| Compound | Space group | Case | Theory | Remark | Result |
|---|---|---|---|---|---|
| ZrPtSi2 | R-3m | - | HSE | - | volume 16 Å³/atom |
| Al₃BSb₄ | Amm2, orthorhombic | - | GGA-PBEsol | - | volume 26 Å³/atom |
| Ti2Pt2NiCuAl2 | P-4m2 | -3% uniaxial strain along [001] | GGA-PBEsol | - | avg. transverse strain ε_T 1.443 % |
| Cs₆OTe₂ | P3̄m1, trigonal | - | r2SCAN+D4 | - | average high-frequency dielectric constant 4.062; long-wavelength index of refraction (isotropic average) 2.015; refractive index difference n_e − n_o 0.007 |
| Y₄InGa₃Se₂ | Pm, monoclinic | - | GGA-PBEsol | - | volume 22 Å³/atom |
| LaFCl₂ | C2/c, monoclinic | lattice parameters set to TbFCl₂ values | GGA-PBEsol | without LO-TO splitting | ω_max(Γ) 498 cm-1 |
| K₂AsBr₅ | C2, monoclinic | - | optB88-vdW | - | computed direct gap E_g,dir 2.138 eV |
| Ti2FeIr2PdAl2 | P-4m2 | - | GGA-PBEsol | - | lowest q = 0 optical phonon frequency ν_opt (minus sign if imaginary) 97.77 cm-1 |
| SrCaZn2Te2O10 | C2 | - | EV93 | - | electron band mass 0.39 m0 |
| RuGe | Pm3̄m, cubic | - | DFT-LDA | - | volume 13 Å³/atom |
| K₂PtS₂ | Cmc2₁, orthorhombic | - | N12 | - | electron band mass 0.76 m0 |
| Sc₂ZrIn | P4/mmm, tetragonal | +2% biaxial strain in (001), no Poisson relaxation | r²SCAN | - | nearest-neighbor distance averaged over all atoms 3.158 Å; minimum first-shell distance around Sc 3.136 Å; distance from scandium to the furthest atom in its first coordination sphere 3.410 Å |